transition-state theory with Eckart tunneling on ωB97M-V//ωB97X-D3(BJ) gives the gas-phase reaction HfCp2Cl2 + SiH3NHSiH3 → Hf(N(SiH3)2)Cp2Cl + HCl (second reactant: a molecular model of an imide bridge; surface modeled: silicon nitride) (remark: not checked against measurements) a log10 of the reaction probability per collision (100 °C, high-pressure limit) of -16.6, a log10 of the reaction probability per collision (200 °C, high-pressure limit) of -14.6, a log10 of the reaction probability per collision (300 °C, high-pressure limit) of -13.3 and a log10 of the reaction probability per collision (400 °C, high-pressure limit) of -12.3.
transition-state theory with Eckart tunneling on ωB97M-V//ωB97X-D3(BJ) gives the BCl2 + CH3Cl abstraction channel of the gas-phase BCl3 + CH3 reaction a log10 of the reaction probability per collision (100 °C, high-pressure limit) of -24.5, a log10 of the reaction probability per collision (200 °C, high-pressure limit) of -20.1, a log10 of the reaction probability per collision (300 °C, high-pressure limit) of -17.2 and a log10 of the reaction probability per collision (400 °C, high-pressure limit) of -15.2.
transition-state theory on optB88-vdW//r2SCAN+rVV10 predicts that the reaction O-H* + MoO2Cl2 → O-MoO2Cl* + HCl at a full inhibitor layer of trimethoxy(propyl)silane (bound by Si(nPr)(OMe)3 + H* → SiC5H13O2* + CH4O; 1.8 per nm²), less one molecule per cell, on O-terminated TiN(111) with 1 ML O on the sites of the next N layer and H on 1/3 of the O atoms (at a gas pressure of 10 Pa, in a 1.62 nm² simulation cell) (remark: not checked against measurements; from a constrained structure, not a true saddle; the products lie above the transition state; with estimated vibrations) has a log10 of the reaction probability per collision (400 °C) of -0.1.
transition-state theory on rev-vdW-DF2//r2SCAN+rVV10 predicts that the reaction [C4H9O3P]H* + Hf(NMe2)4 → [C4H9O3P]Hf(NMe2)3* + HNMe2 (Hf(NMe2)4 = tetrakis(dimethylamido)hafnium) at a full inhibitor layer of butylphosphonic acid (bound by BuPO3H2 + OH* → PC4H10O3* + H2O; 5.4 per nm²), less one molecule per cell, on amorphous Al2O3 surface with an OH density of 7.2 nm⁻² (at a gas pressure of 10 Pa, in a 1.11 nm² simulation cell) (remark: not checked against measurements; an upper limit; one patch of a glass that a learned potential made; the reference layer relaxed to a lower form; the slab has a lower form; with estimated vibrations) has a log10 of the reaction probability per collision (250 °C) of 0.0.
transition-state theory with Eckart tunneling on ωB97M-V//ωB97X-D3(BJ) predicts that SiH(CH3)3 + Si2H6 → CH3SiH(CH3)SiH3 + SiH3CH3 (silylation, gas phase) (remark: not checked against measurements) has a log10 of the reaction probability per collision (100 °C, high-pressure limit) of -54.4, a log10 of the reaction probability per collision (200 °C, high-pressure limit) of -44.2, a log10 of the reaction probability per collision (300 °C, high-pressure limit) of -37.4 and a log10 of the reaction probability per collision (400 °C, high-pressure limit) of -32.7.
transition-state theory with Eckart tunneling on ωB97M-V//ωB97X-D3(BJ) gives the gas-phase abstraction Al(CH3CH(CH3)O)(CH3)2 + CH3 → Al(CH3CH(CH2)O)(CH3)2 + CH4 a log10 of the reaction probability per collision (100 °C, high-pressure limit) of -11.2, a log10 of the reaction probability per collision (200 °C, high-pressure limit) of -10.0, a log10 of the reaction probability per collision (300 °C, high-pressure limit) of -9.2 and a log10 of the reaction probability per collision (400 °C, high-pressure limit) of -8.5.
transition-state theory with Eckart tunneling on ωB97M-V//ωB97X-D3(BJ) predicts that the gas-phase ligand exchange ZrCl4 + SiH3N(CH3)2 → Zr(N(CH3)2)Cl3 + SiH3Cl (remark: not checked against measurements) has a log10 of the reaction probability per collision (100 °C, high-pressure limit) of -9.4, a log10 of the reaction probability per collision (200 °C, high-pressure limit) of -8.7, a log10 of the reaction probability per collision (300 °C, high-pressure limit) of -8.2 and a log10 of the reaction probability per collision (400 °C, high-pressure limit) of -7.8.
transition-state theory with Eckart tunneling on ωB97M-V//ωB97X-D3(BJ) predicts that the gas-phase reaction between MoO2F2 and HCl yielding the addition product MoO(OH)ClF2 (remark: not checked against measurements; part of the path wasn't followed, so the barrier may be higher; may be far slower at low pressure) has a log10 of the reaction probability per collision (100 °C, high-pressure limit) of -11.7, a log10 of the reaction probability per collision (200 °C, high-pressure limit) of -10.1, a log10 of the reaction probability per collision (300 °C, high-pressure limit) of -9.1 and a log10 of the reaction probability per collision (400 °C, high-pressure limit) of -8.3.
transition-state theory on optB88-vdW//r2SCAN+rVV10 gives the reaction O-H* + Hf(NMe2)4 → O-Hf(NMe2)3* + HNMe2 (Hf(NMe2)4 = tetrakis(dimethylamido)hafnium) at a full inhibitor layer of butanethiol (bound by BuSH + OH* → C4H9S* + H2O; 3.3 per nm²) on amorphous HfO2 with 6.7 OH per nm² (1.19 nm² cell, gas at 10 Pa) (remark: not checked against measurements; no saddle was found; one patch of a glass that a learned potential made; the products lie above the transition state; with estimated vibrations) a log10 of the reaction probability per collision (250 °C) of -4.9.
transition-state theory on rev-vdW-DF2//r2SCAN+rVV10 gives the reaction SiH(NMe2)3 → Si(NMe2)3* + H* (SiH(NMe2)3 = tris(dimethylamino)silane) at a full inhibitor layer of butanethiol (bound by BuSH → C4H9* + S* + ½ H2; 2.7 per nm²), less one molecule per cell, on W(110) (clean surface) (at a gas pressure of 10 Pa, in a 1.48 nm² simulation cell) (remark: not checked against measurements; the inhibitors move aside, over an unknown barrier; with estimated vibrations) a log10 of the reaction probability per collision (250 °C) of 0.0.
transition-state theory on rev-vdW-DF2//r2SCAN+rVV10 predicts that the reaction [C4H9O3P]H* + Hf(OtBu)4 → [C4H9O3P]Hf(OtBu)3* + tBuOH (Hf(OtBu)4 = tetrakis(tert-butoxo)hafnium) at a full inhibitor layer of butylphosphonic acid (bound by BuPO3H2 + OH* → PC4H10O3* + H2O; 3.4 per nm²) on amorphous SiO2 surface with an OH density of 4.1 nm⁻² (at a gas pressure of 10 Pa, in a 1.45 nm² simulation cell) (remark: not checked against measurements; from a constrained structure, not a true saddle; one patch of a glass that a learned potential made; the slab has a lower form; the top may be a constrained point on the way into the layer; with estimated vibrations) has a log10 of the reaction probability per collision (250 °C) of -12.0.
transition-state theory with Eckart tunneling on ωB97M-V//ωB97X-D3(BJ) (ωB97X-V for some structures) predicts that the gas-phase ligand exchange MoOF4 + SiH3N(CH3)2 → MoO(N(CH3)2)F3 + SiH3F (remark: not checked against measurements; overstated, as the saddle lies below the reactants) has a log10 of the reaction probability per collision (100 °C, high-pressure limit) of -3.6, a log10 of the reaction probability per collision (200 °C, high-pressure limit) of -4.2, a log10 of the reaction probability per collision (300 °C, high-pressure limit) of -4.6 and a log10 of the reaction probability per collision (400 °C, high-pressure limit) of -4.8.